DFT results

harmonic transition-state theory on rev-vdW-DF2 run on *CH2 → *CH + *H on Ir(111) predosed with carbon to 3.9 atoms nm⁻², 1.03 nm² cell (remark: this method missed its lab check on clean surfaces' barriers; an adsorbed state may be short-lived; the search may have missed a lower arrangement of the layer) finished: log10 of the forward rate constant in s⁻¹ (200 °C) = 13.0, log10 of the forward rate constant in s⁻¹ (300 °C) = 13.1, log10 of the forward rate constant in s⁻¹ (400 °C) = 13.1
transition-state theory on optB88-vdW//r2SCAN+rVV10 run on bare Mo(110) slab, bis(acetylacetonato)dioxomolybdenum adsorbed on a full inhibitor layer of acetic acid (bound by AcOH → C2H3O* + O* + ½ H2; 3.9 per nm²), less one molecule per cell,, 1.54 nm² cell, gas at 10 Pa (remark: not checked against measurements; with estimated vibrations) finished: log10 of the equilibrium fractional coverage by the intact molecule, ignoring reactions (250 °C) = 0.0
PBEsol run on Al3Sc intermetallic, B step (close-packed, with a triangular microfacet) on the (111) surface, L12 structure, unreconstructed, one layer high (remark: the same calculation in r2SCAN+rVV10 missed its lab check) finished: ratio of step energies (this one's per length to that of the A step (close-packed, with a square microfacet)) = 1.24
r2SCAN+rVV10 run on metal-ferroelectric-metal stack of (001)-oriented P4mm PbZr0.5Ti0.5O3 and Cu(001) electrodes at zero bias, 17 cation planes thick, ending in (Zr,Ti)O2, ordered alloy, fcc Cu strained to fit the film, abrupt single-domain model, planes counted from the interface that the polarization points away from (remark: not checked against measurements) finished: density of states at the Fermi level in cation plane 7 = 4.6e-06 per eV per cation, density of states at the Fermi level in cation plane 8 = 3e-07 per eV per cation, density of states at the Fermi level in cation plane 9 = 2.3e-06 per eV per cation, density of states at the Fermi level in cation plane 10 = 5.6e-07 per eV per cation, density of states at the Fermi level in cation plane 11 = 3.3e-05 per eV per cation, density of states at the Fermi level in cation plane 12 = 9e-06 per eV per cation
ωB97X-D3(BJ) run on the transition state of the gas-phase oxidative addition CoCl2 + HCl → CoHCl3, doublet path (remark: spin-contaminated) finished: Cl-H distance (breaking bond) = 2.05 Å, Cl-H Mayer bond order (breaking bond) = 0.14, Co-Cl distance (forming bond) = 2.09 Å, Co-Cl Mayer bond order (forming bond) = 1.02, Co-H distance (forming bond) = 1.42 Å, Co-H Mayer bond order (forming bond) = 0.73
r2SCAN run on Ni migration along the Σ5 (310)[001] symmetric tilt grain boundary in fcc Ag (remark: this method missed its lab check) finished: migration barrier of the pair of substitutional Ni and a vacancy on Ag sites (along [001]) = 0.61 eV, migration barrier of the pair of substitutional Ni and a vacancy on Ag sites (along [1-30]) = 0.69 eV, migration barrier of the Ni interstitial or interstitialcy (along [001]) = 0.66 eV, migration barrier of the Ni interstitial or interstitialcy (along [1-30]) = 0.99 eV
LAK + Landauer transport run on W-terminated WC-type WC(0001) / hcp Ru(0001) junction, listed from the bottom up, matched at 13:16 surface cells, strained by up to 1.5%, each crystal's close-packed rows turned from the last one's by 14° (remark: the same calculation in r2SCAN missed its lab check on sharp joins of pure metals; an idealized interface; sensitive to the cell, as the crystal has few channels) finished: specific resistance = 6.25 fΩ m², mean electron reflection probability (incident from the lower WC) = 37.0 %, mean electron reflection probability (incident from the upper Ru) = 93.9 %, Landauer conductance per area = 0.1048 ×10¹⁵ S/m²
PBEsol ΔSCF on r2SCAN+rVV10 geometries run on amorphous Al2O3 with 7.2 OH groups/nm², surface O atom (bonded to O and 2 Al; 1.9 Å below the adsorbate-free surface's top heavy atom) beside reacted XeF2 (split into Xe (with no bond to the surface) and 2 × F (on Al)), coverage 0.90 per nm² (remark: its lab check passed, but had no case like this; one small patch, and a learned potential made the glass; the surface is metastable, as it has a lower form; other products may be lower; less sure, as electrons probably drifted into a level that the hole pulls down) finished: core-level O 1s binding energy (from the vacuum level of the adsorbate-free surface, calibrated to one measured line) = 538.55 eV, core-level O 1s binding-energy shift (relative to the substrate's own line) = 2.51 eV
PBE0-D3(BJ)//ωB97X-D3(BJ) run on gas-phase dissociative ionization e⁻ + InBr3(thf) → InBr3 + THF⁺ + 2 e⁻, thf: tetrahydrofuran (remark: not checked against measurements) finished: thermochemical threshold energy at 0 K = 10.09 eV
HSE06 run on bixbyite In2O3, substitutional Cu impurity at the In site (Cu_In), charge +1, spin 3/2, on the In site with 6 O at a mean 2.18 Å, about C1 symmetry, nucleus: O with 1 Cu at 2.07 Å and 3 In at 2.18 to 2.26 Å, 2.07 Å from the atom with the most spin (remark: the ground state is unsure) finished: net p spin on the atom (in its PAW sphere) = 0.199 electrons
PBEsol on r2SCAN+rVV10 geometries run on free-standing (101) slab of tetragonal (P42/nmc) HfO2 with 6 cation layers, indexed on a 3.6 × 3.6 × 5.2 Å cell, bare, doped with 1 Y for Hf and 1 interstitial H per 45 Å² cell, dopants in the outermost cation layer (remark: not checked against measurements; the doped film is only metastable) finished: solution energy (taking up bixbyite Y2O3 and H2O and giving off monoclinic HfO2) = -1.831 eV per Y, change on doping in the vacuum-level step (face near the dopants minus far face) = -1.42 eV
a mean-field microkinetic model on optB88-vdW//rev-vdW-DF2 (worse than guessing on published processes) run on thermal ABC-type ALD of TaSi2 (A = Ta(CH3O)5, B = SiHCl3, C = H2) on Si-terminated TaSi2(10-12), doses: 10 Pa for 2 s then 100 Pa for 10 s then 100 Pa for 10 s, with 5 s purges (remark: this model missed its lab check; growth from the precursor alone may be false; the model has no sink for the precursor's carbon, so any that stays limits growth; saturation is unsure, as dense layers rebuild the surface; no growth of TaSi2, with solid TaC favoured; that may be false, as this functional puts deposition too far uphill; not yet steady) finished: net Si growth per cycle (200 °C) = 0.00 atoms/nm², net Ta growth per cycle (200 °C) = 0.00 atoms/nm², net Si growth per cycle (300 °C) = -0.13 atoms/nm², net Ta growth per cycle (300 °C) = -0.067 atoms/nm²
r2SCAN+rVV10 run on non-crystalline Si3N4 with 4.3 surface NH2 and 4.3 surface NH per square nanometer, SiHCl3 adsorbed, 1.16 nm² cell (remark: not checked against measurements; includes a surface proton's move; one patch of a glass that a learned potential made; the slab has a lower form) finished: molecular adsorption energy (negative if bound) = -0.93 eV
r2SCAN+rVV10 run on gaseous neopentane, C atom (bonded to 4 C), isolated molecule finished: bond length C-C = 1.53 Å
optB88-vdW//rev-vdW-DF2 run on elementary step SiH2F2* → SiH2F* + F* on the Si-terminated (011) surface of MnP-type RhSi (axes b < a < c) (remark: the same calculation in rev-vdW-DF2 missed its lab check; further bonds break past the saddle) finished: activation barrier from the adsorbed reactant = 0.33 eV, energy of the transition state relative to the gas-phase reactant = -0.18 eV
PBEsol (partly with r2SCAN force constants) + T-matrix and Boltzmann transport run on wurtzite BeO (P63mc), Li on Be's site, charge -1, no free-carrier scattering, 1e20 defects/cm³, averaged over directions (remark: the same calculation in r2SCAN missed its lab check on dopants that give free carriers; the defect's scattering is probably a little low) finished: lattice thermal conductivity at 300 K (free paths limited by boundaries to 20 nm) = 48.2 W/(m K), lattice thermal conductivity at 300 K (free paths limited by boundaries to 100 nm) = 114 W/(m K), lattice thermal conductivity at 300 K (free paths limited by boundaries to 1000 nm) = 194 W/(m K)
r2SCAN-D4//ωB97X-D3(BJ) run on gaseous WO2(OiPr)2, name: diisopropoxodioxotungsten (remark: not checked against measurements) finished: vertical ionization energy = 9.66 eV, adiabatic ionization energy = 9.50 eV, adiabatic electron affinity = 0.70 eV, anion vertical detachment energy = 1.94 eV
rev-vdW-DF2//r2SCAN+rVV10 run on hydroxylated m-ZrO2(-111) surface (4.5 bridging OH/nm²), reaction [C4H10O3P]H* + Hf(NMe2)4 → [C4H10O3P]Hf(NMe2)3* + HNMe2 (Hf(NMe2)4 = tetrakis(dimethylamido)hafnium) at a full inhibitor layer of butylphosphonic acid (bound by BuPO3H2 + OH* → PC4H10O3* + H2O; 4.5 per nm²), 1.33 nm² cell (remark: not checked against measurements; a product has no bond to the surface, and might desorb; other bonds change too; the reference layer relaxed to a lower form) finished: reaction energy (from the separated reactants to the adsorbed products) = -1.38 eV
HSE06 run on a Si dangling bond (backed by three O) near the interface of SiO2 on Si0.5Ge0.5(001) strained to Si, 3.2 Å into the amorphous SiO2 from interface 2 (remark: one site in one model) finished: net spin moment (charge state 0) = 1 μB, length of the Si atom's shortest bond, to O (charge state 0) = 1.63 Å, intrinsic atomic orbital (IAO) charge of the Si atom (charge state 0) = 1.40 e, largest Hirshfeld spin of one atom, on Si (charge state 0) = 0.63 μB
LAK on r2SCAN geometries run on a-InGaZnO4 model prepared by cooling at 3 K/ps, Ga atom (bonded to 5 O; 3.72 Å from the defect) at interstitial H (charge +1; as a hydroxyl; nearest metals Zn at 2.4 Å, Zn at 2.4 Å, In at 2.5 Å, Ga at 2.6 Å and Ga at 2.9 Å) (remark: such values missed their lab check; a learned potential made the glass; includes a lasting rearrangement of the glass) finished: quadrupole coupling C_Q of ⁷¹Ga = -7.4 MHz
DD-PBE0 run on water interstitial (H2O or 2 OH) in amorphous In-Ga-Zn oxide of atomic ratio In:Ga:Zn = 1:4:1, at a site beside a void where it rests at charge 0 as two hydroxyls, with O bonded to Ga at 2.01 Å, In at 2.11 Å, and O bonded to Ga at 1.93 Å, In at 2.33 Å, Fermi level at the conduction band minimum, against water vapour (remark: a learned potential made the glass; not checked against measurements, and a related check on crystals missed; without dispersion; one site in one model) finished: formation energy (charge 0) = -0.58 eV
r2SCAN run on a-InGaZnO (In:Ga:Zn = 4:2:3), In atom (bonded to 6 O; 2.77 Å from the defect) at interstitial H (charge +1; as a hydroxyl; nearest metals Zn at 2.3 Å, Zn at 2.6 Å, Zn at 2.7 Å, In at 2.8 Å and In at 2.8 Å) (remark: not checked against measurements; a learned potential made the glass; without the cell's charged background, about 0.2 eV higher per unit of positive charge; with the core hole its sign may differ) finished: initial-state In 1s binding-energy shift (relative to its element's mean in the defect-free film) = 0.23 eV, initial-state In 1s binding-energy shift (relative to the same atom without the defect) = 0.12 eV
LAK on r2SCAN geometries run on a-InGaZnO (In:Ga:Zn = 2:2:1), O atom (bonded to 3 In and 1 Zn; 3.65 Å from the defect) at interstitial H (charge -1; as a hydroxyl; nearest metals Ga at 2.7 Å, Zn at 2.7 Å, In at 2.9 Å, In at 2.9 Å and In at 3.1 Å) (remark: such values missed their lab check; a learned potential made the glass; metals trap two of the electrons, and in HSE06 such forms are almost never as stable as charge +1) finished: quadrupole coupling C_Q of ¹⁷O = 1.31 MHz
B2GP-PLYP-D3(BJ)//ωB97X-D3(BJ) run on gas-phase dissociation GeH2(NMe2)2 → GeH(NMe2)2 + H (remark: not checked against measurements) finished: bond dissociation energy at 0 K = 3.35 eV
r2SCAN+rVV10 run on clean AlN(10-10), band of the free N-H stretch of weakly hydrogen-bonded NH2 bonded to Al and N (one mode per cell) at the reacting site after the step N2H4(g) → N2H3* + H* (at two bonded surface atoms (bare Al and bare N)), 1.2 nm² cell (remark: the product may have lower forms; rough for a hydrogen-bonded group) finished: anharmonic wavenumber (Morse estimate) = 3267 cm-1
r2SCAN on HSE06 geometries run on wurtzite GaN (P63mc, no. 186), interstitial Fe (Fe_i), charge +1, spin 3/2, about C3v symmetry, nucleus: Ga with 4 N at 1.94 to 1.97 Å, 4.06 Å from the atom with the most spin, mean of 3 alike finished: quadrupole coupling eQVzz/h of ⁶⁹Ga = 7.47 MHz, net spin on the atom (in its Voronoi cell) = 0.006 electrons
r2SCAN+rVV10//rev-vdW-DF2 run on the reaction WBr2* + H* → WBr* + HBr* on W(110) (remark: this method puts whole depositions too far uphill) finished: reaction energy (each species adsorbed separately) = 2.68 eV
harmonic transition-state theory on RPBE//rev-vdW-DF2 run on the reaction Si2H6* → SiH3SiH2* + H* on Ru(0001) precovered with 5.9 O per nm², 1.02 nm² cell (remark: an adsorbate has partly split) finished: log10 of the backward rate constant in s⁻¹ (300 °C, per site at unit coverages) = 12.7
ωB97M-V//r2SCAN+rVV10 run on LaF3(0001), ligand transfer F* + SiCl(CH3)3 → Cl* + SiF(CH3)3, which hands Cl to a top La atom (originally bonded to 9 F), 1.33 nm² cell (remark: r2SCAN+rVV10 missed its lab check on barriers; includes a rearrangement after desorption) finished: overall barrier (largest rise from any state to a later one, desorption included) = 0.71 eV
transition-state theory on r2SCAN+rVV10 run on Si(100)-(2×1):Cl with one Cl per dimer atom, etch step (*Si)2CCl2 + HCl(g) → (*Si)CHCl2 + *SiCl (HCl breaking the C-Si back bond; once the site has reacted with 1 Cl2; C in place of the reacting Si atom), 1.18 nm² cell (remark: this method missed its lab check on barriers; a lower path may exist; includes the strain of a crowded layer) finished: log10 of the rate of crossing the barrier in s⁻¹ (from the gas at 1 Torr, per free site, 25 °C) = -30.6, log10 of the rate of crossing the barrier in s⁻¹ (from the gas at 1 Torr, per free site, 250 °C) = -16.2, log10 of the rate of crossing the barrier in s⁻¹ (from the gas at 1 Torr, per free site, 600 °C) = -8.4, log10 of the rate constant of crossing the barrier in s⁻¹ (from the adsorbed state, 25 °C) = -25.1, log10 of the rate constant of crossing the barrier in s⁻¹ (from the adsorbed state, 250 °C) = -9.8
PBE0-D3(BJ)//ωB97X-D3(BJ) run on loss of I⁻ from SbI2 on gas-phase electron attachment to leave neutral SbI (remark: not checked against measurements) finished: thermochemical threshold energy at 0 K = -0.85 eV
PBEsol on r2SCAN geometries run on one In interstitial in carbon-doped oxide (SiCOH) with a methyl-to-Si ratio of 1/3, Fermi level at mid-gap (remark: not checked against measurements; the glass is a bond-switching model) finished: most stable charge state = 1 e